Calculated properties

GGA-PBEsol predicts that Co6Ti5Sc(001) surface in Immm (12.6 Å film) has a surface formation energy of 2.19 J m⁻².
DFT-LDA predicts that InCuPtHf(110) surface in F-43m (9.1 Å film) (remark: doubtful: it includes the strain energy of another functional's geometry) has a surface formation energy of 1.96 J m⁻².
r²SCAN predicts that Sn2Ti3N5(100) surface in C2/m (10.0 Å film) (remark: doubtful: it includes the strain energy of another functional's geometry) has a surface formation energy of -0.79 J m⁻².
GGA-PBEsol gives the (11-20) surface of LaYGeSe in R3m (8.4 Å film) a surface formation energy of 1.19 J m⁻².
HSE predicts that Al6NbTi5(001) surface in Immm (17.8 Å film) (remark: doubtful: it includes the strain energy of another functional's geometry) has a surface formation energy of 1.81 J m⁻².
r²SCAN predicts that the (010) surface of W2Si3Ge in Amm2 (9.1 Å film) has a surface formation energy of 2.23 J m⁻².
EAM (force field) gives Au5Pt4(110) surface in I4/mmm (12.1 Å film) a surface formation energy of 1.25 J m⁻².
HSE predicts that the (100) surface of MgZr3N4 in I4/mmm (4.5 Å film) (remark: doubtful: it includes the strain energy of another functional's geometry) has a surface formation energy of 1.54 J m⁻².
HSE gives BiAlCa2O6(010) surface in P2_1/c (11.1 Å film) a surface formation energy of 1.28 J m⁻².
TM gives Sc5GeSe5(100) surface in C2/m (17.1 Å film) (remark: doubtful: it includes the strain energy of another functional's geometry) a surface formation energy of 1.42 J m⁻².
DFT-LDA predicts that Rb2TeSe2(110) surface in Cmc2_1 (6.3 Å film) (remark: doubtful: it includes the strain energy of another functional's geometry) has a surface formation energy of 0.32 J m⁻².
r²SCAN+rVV10 predicts that Cu3NiCo(11-20) surface in R3m (5.0 Å film) (remark: doubtful: it includes the strain energy of another functional's geometry) has a surface formation energy of 2.42 J m⁻².
DFT-LDA gives NiLa5Te2(010) surface in Pbam (12.5 Å film) (remark: doubtful: it includes the strain energy of another functional's geometry) a surface formation energy of 0.85 J m⁻².
GGA-PBEsol predicts that the (11-20) surface of AuInSb in P3m1 (6.1 Å film) has a surface formation energy of 0.61 J m⁻².
HSE gives the (110) surface plane of silver aluminum oxide (AgAlO2) in I-42d (10.5 Å film) a surface formation energy of 1.36 J m⁻².
HISS+SOC gives SnPb4S4Se(010) surface in Imm2 (11.8 Å film) (remark: doubtful: it includes the strain energy of another functional's geometry) a surface formation energy of 0.02 J m⁻².
GGA-PBEsol gives ordered Ta0.25Nb0.75O2(001) surface in Immm (10.5 Å film) a surface formation energy of 1.10 J m⁻².
SevenNet-l3i5 (machine-learned potential) predicts that PdHf2Si2(100) surface in Immm (5.7 Å film) has a surface formation energy of 1.92 J m⁻².
r²SCAN predicts that Al2Ir6B(111) surface in Fm-3m (9.1 Å film) has a surface formation energy of 2.40 J m⁻².
rev-vdW-DF2 gives TaMgN2(101) surface in I4_1/amd (7.7 Å film) (remark: doubtful: it includes the strain energy of another functional's geometry) a surface formation energy of 2.56 J m⁻².
HSE gives SnRbCl2I(110) surface in P-1 (18.4 Å film) a surface formation energy of 0.07 J m⁻².
MACE-MPA-0 (machine-learned potential) predicts that CoIrGe4(101) surface in P4/mmm (6.6 Å film) has a surface formation energy of 0.92 J m⁻².
GGA-PBEsol gives the (100) surface of Sc5SiS5 in C2/m (16.5 Å film) a surface formation energy of 1.61 J m⁻².
r²SCAN+rVV10 predicts that the (110) surface of Nb4VMn5 in P4/mmm (4.2 Å film) (remark: doubtful) has a surface formation energy of 2.38 J m⁻².
EAM (force field) gives PdW4Ta5(110) surface in P4/mmm (9.1 Å film) a surface formation energy of 2.10 J m⁻².
HSE predicts that the (11-20) surface of Ti2Ru4PtAl3 in R3m (6.4 Å film) (remark: doubtful: it includes the strain energy of another functional's geometry) has a surface formation energy of 2.71 J m⁻².
r²SCAN gives Mo3Ta(110) surface in Fm-3m (6.7 Å film) a surface formation energy of 3.14 J m⁻².
HISS gives TaTi2Zr3N6(010) surface in C2/m (9.4 Å film) (remark: doubtful: it includes the strain energy of another functional's geometry) a surface formation energy of 2.58 J m⁻².
HSEsol gives the (110) surface of K3In2Br5 in I4/mmm (13.0 Å film) (remark: doubtful: it includes the strain energy of another functional's geometry) a surface formation energy of 0.09 J m⁻².
HISS predicts that SnPbS2(10-10) surface in P-3m1 (4.7 Å film) (remark: doubtful: it includes the strain energy of another functional's geometry) has a surface formation energy of 0.14 J m⁻².
DFT-LDA gives Al4GaPAs4(010) surface in Cm (6.0 Å film) (remark: doubtful: it includes the strain energy of another functional's geometry) a surface formation energy of 0.97 J m⁻².
HSE12s predicts that MoYO3(100) surface in Pnma (8.8 Å film) (remark: not the ground state; doubtful: it includes the strain energy of another functional's geometry) has a surface formation energy of 1.60 J m⁻².